Crystal & Symmetry & Method & net magnetization [μ_B/atom] \\
\hline
CuCrO2 & Cmcm & vdW-DF-cx+U & 0.0 \\